At the HSE06 level, a neutral missing F atom in AgF$_2$H in No. 166 (32-atom simulation cell) shows a calculated E$_{LUMO}$ − E$_{HOMO}$ of 0.625 eV, a net magnetic moment of the simulation cell (spin only) of 0.999 Bohr magnetons and a maximum atom-resolved spin moment of 0.128 Bohr magnetons.